Task: estimate the r2SCAN, against HSE06's band edges result for a Hf$_\text{V}$ center in Zn$_4$V$_2$O$_9$ (#4).
Answer: E$_C$ − E$_D$ 3.09 eV, acceptor ionization energy ΔE$_A$ from the valence band edge 0.93 eV and energy separation between the deepest defect level and the nearest band edge 0.93 eV